Within B2GP-PLYP-D3(BJ)//ωB97X-D3(BJ), the gas-phase dissociative electron attachment e⁻ + nPrCOOH → CH3CH2CHC(O)OH + H⁻ (parent molecule: butyric acid) (remark: not checked against measurements) is found to have an E<sub>th</sub> (thermochemical, 0 K) of 3.38 eV.
the gas-phase dissociative electron attachment e⁻ + H2S → SH + H⁻ was studied in CCSD(T)//ωB97X-D3(BJ) (remark: not checked against measurements), where its E<sub>th</sub> (thermochemical, 0 K) equals 3.12 eV.
the gas-phase dissociative electron attachment e⁻ + Ru(PF3)4 → Ru(PF3)3 + PF3⁻ was studied in ωB97M-V//ωB97X-D3(BJ) (remark: not checked against measurements; a ground state's spin is unsure), where its E<sub>th</sub> (thermochemical, 0 K) equals 2.16 eV.
Within r2SCAN-D4//ωB97X-D3(BJ), the gas-phase dissociative electron attachment e⁻ + GeMe3(SiH3) → GeMe2(SiH3) + CH3⁻ (remark: not checked against measurements) is found to have an E<sub>th</sub> (thermochemical, 0 K) of 3.15 eV.
the gas-phase ion-pair formation e⁻ + HfCpMe3 → HfCpMe2⁺ + CH3⁻ + e⁻ was studied in r2SCAN-D4//ωB97X-D3(BJ) (remark: not checked against measurements), where its E<sub>th</sub> (thermochemical, 0 K) equals 9.26 eV.
the gas-phase dissociative electron attachment e⁻ + Mo(CO)2(CNMe) → Mo(CO)2⁻ + CNMe (CNMe: methyl isocyanide) was studied in ωB97M-V//ωB97X-D3(BJ) (remark: not checked against measurements), where its E<sub>th</sub> (thermochemical, 0 K) equals 1.21 eV.
Within B2GP-PLYP-D3(BJ)//ωB97X-D3(BJ), the gas-phase ion-pair formation e⁻ + MeCH=NH → CH3CHN⁺ (rearranged) + H⁻ + e⁻ (parent molecule: ethanimine) (remark: not checked against measurements) is found to have an E<sub>th</sub> (thermochemical, 0 K) of 9.60 eV.
Within B2GP-PLYP-D3(BJ)//ωB97X-D3(BJ), the gas-phase dissociative electron attachment e⁻ + WCl(OH) → WCl + OH⁻ (remark: not checked against measurements; a ground state's spin is unsure) is found to have an E<sub>th</sub> (thermochemical, 0 K) of 3.53 eV.
Within ωB97M-V//ωB97X-D3(BJ), gas-phase negative ion formation via e⁻ + TaO<sub>2</sub>H → TaO<sub>2</sub>⁻ + H (remark: not checked against measurements) is found to have an E<sub>th</sub> (thermochemical, 0 K) of 0.79 eV.
Within PBE0-D3(BJ)//ωB97X-D3(BJ), the gas-phase dissociative ionization e⁻ + PH2(tBu) → PH(tBu)⁺ (rearranged) + H + 2 e⁻ (remark: not checked against measurements) is found to have an E<sub>th</sub> (thermochemical, 0 K) of 9.97 eV.
the reaction AlH(OSiH<sub>3</sub>)(g) + e⁻ → AlH(g) + SiH<sub>3</sub>O⁻(g) was studied in B2GP-PLYP-D3(BJ)//ωB97X-D3(BJ) (remark: not checked against measurements), where its E<sub>th</sub> (thermochemical, 0 K) equals 1.22 eV.
the gas-phase dissociative ionization e⁻ + 1-C4F8 → CF3CFCFCF2⁺ + F + 2 e⁻ (parent molecule: octafluoro-1-butene) was studied in r2SCAN-D4//ωB97X-D3(BJ), where its E<sub>th</sub> (thermochemical, 0 K) equals 12.67 eV.
Within B2GP-PLYP-D3(BJ)//ωB97X-D3(BJ), the gas-phase DI channel e⁻ + FeOCl → 2e⁻ + FeO⁺ + Cl (remark: not checked against measurements; a ground state's spin is unsure) is found to have an E<sub>th</sub> (thermochemical, 0 K) of 12.55 eV.
Within CCSD(T)//ωB97X-D3(BJ), the gas-phase ion-pair formation e⁻ + ZnMe(NEtMe) → ZnMe⁻ + NEtMe⁺ (rearranged) + e⁻ (remark: not checked against measurements) is found to have an E<sub>th</sub> (thermochemical, 0 K) of 7.62 eV.
Within r2SCAN-D4//ωB97X-D3(BJ), the gas-phase dissociative electron attachment e⁻ + ZnMeCl → ZnMe + Cl⁻ (remark: not checked against measurements) is found to have an E<sub>th</sub> (thermochemical, 0 K) of 1.09 eV.
the gas-phase dissociative ionization e⁻ + TiCl4(NCMe) → TiCl4⁺ + MeCN + 2 e⁻ (NCMe: acetonitrile) was studied in B2GP-PLYP-D3(BJ)//ωB97X-D3(BJ) (remark: not checked against measurements), where its E<sub>th</sub> (thermochemical, 0 K) equals 11.70 eV.
the gas-phase DI channel e⁻ + CF<sub>2</sub>ClBr → 2e⁻ + CF<sub>2</sub>Br⁺ + Cl was studied in B2GP-PLYP-D3(BJ)//ωB97X-D3(BJ) (remark: this method's mean absolute error is over its lab check's limit), where its E<sub>th</sub> (thermochemical, 0 K) equals 11.67 eV.
the gas-phase dissociative electron attachment e⁻ + Et2O → CH3CH2OCH2CH2 + H⁻ (parent molecule: diethyl ether) was studied in ωB97M-V//ωB97X-D3(BJ) (remark: not checked against measurements), where its E<sub>th</sub> (thermochemical, 0 K) equals 3.55 eV.
Within CCSD(T)//ωB97X-D3(BJ), the gas-phase ion-pair formation e⁻ + GaCp → Ga⁺ + Cp⁻ + e⁻ (remark: not checked against measurements) is found to have an E<sub>th</sub> (thermochemical, 0 K) of 7.83 eV.
Within PBE0-D3(BJ)//ωB97X-D3(BJ), the gas-phase dissociative electron attachment e⁻ + GeMe3(SiCl3) → GeMe2(SiCl3) + CH3⁻ (remark: not checked against measurements) is found to have an E<sub>th</sub> (thermochemical, 0 K) of 3.32 eV.
Within PBE0-D3(BJ)//ωB97X-D3(BJ), the gas-phase dissociative ionization e⁻ + Ti(OiPr)3 → Ti(OiPr)2⁺ + OiPr + 2 e⁻ (remark: not checked against measurements) is found to have an E<sub>th</sub> (thermochemical, 0 K) of 10.70 eV.
the gas-phase ion-pair formation e⁻ + TeH(NHMe) → Te(NHMe)⁺ + H⁻ + e⁻ was studied in PBE0-D3(BJ)//ωB97X-D3(BJ) (remark: not checked against measurements; a ground state's spin is unsure), where its E<sub>th</sub> (thermochemical, 0 K) equals 9.64 eV.
Within PBE0-D3(BJ)//ωB97X-D3(BJ), the gas-phase ion-pair formation e⁻ + BCl2(SMe) → BCl2⁺ + SMe⁻ + e⁻ (remark: not checked against measurements) is found to have an E<sub>th</sub> (thermochemical, 0 K) of 10.10 eV.
the gas-phase EI fragmentation pathway AlFI<sub>2</sub> + e⁻ → AlFI + I⁺ + 2e⁻ was studied in CCSD(T)//ωB97X-D3(BJ) (remark: not checked against measurements), where its E<sub>th</sub> (thermochemical, 0 K) equals 13.64 eV.
Within r2SCAN-D4//ωB97X-D3(BJ), the gas-phase DI channel e⁻ + SiF<sub>2</sub>I → 2e⁻ + SiFI⁺ + F (remark: not checked against measurements) is found to have an E<sub>th</sub> (thermochemical, 0 K) of 14.11 eV.
Within B2GP-PLYP-D3(BJ)//ωB97X-D3(BJ), the gas-phase dissociative ionization e⁻ + SnMeBr → SnBr + CH3⁺ + 2 e⁻ (remark: not checked against measurements) is found to have an E<sub>th</sub> (thermochemical, 0 K) of 12.07 eV.
Within B2GP-PLYP-D3(BJ)//ωB97X-D3(BJ), the gas-phase dissociative ionization e⁻ + HfCl3(OMe) → HfCl3 + OCH3⁺ (rearranged) + 2 e⁻ (remark: not checked against measurements) is found to have an E<sub>th</sub> (thermochemical, 0 K) of 12.65 eV.
the gas-phase dissociative electron attachment e⁻ + MoBr5 → MoBr4⁻ + Br was studied in PBE0-D3(BJ)//ωB97X-D3(BJ) (remark: not checked against measurements), where its E<sub>th</sub> (thermochemical, 0 K) equals -1.54 eV.
Within CCSD(T)//ωB97X-D3(BJ), the gas-phase ion-pair formation e⁻ + GaH3(NHMe2) → GaH2(NHMe2)⁺ + H⁻ + e⁻ (remark: not checked against measurements) is found to have an E<sub>th</sub> (thermochemical, 0 K) of 8.22 eV.
the gas-phase dissociative electron attachment e⁻ + Rh(allyl)2 → Rh(allyl)⁻ + allyl was studied in CCSD(T)//ωB97X-D3(BJ) (remark: not checked against measurements), where its E<sub>th</sub> (thermochemical, 0 K) equals 2.32 eV.
Within r2SCAN-D4//ωB97X-D3(BJ), the gas-phase dissociative ionization e⁻ + HfCpH3 → HfH3 + Cp⁺ + 2 e⁻ (remark: not checked against measurements) is found to have an E<sub>th</sub> (thermochemical, 0 K) of 12.97 eV.
the gas-phase dissociative electron attachment e⁻ + Si(nBu)F3 → SiF3 + nBu⁻ was studied in B2GP-PLYP-D3(BJ)//ωB97X-D3(BJ) (remark: not checked against measurements), where its E<sub>th</sub> (thermochemical, 0 K) equals 4.26 eV.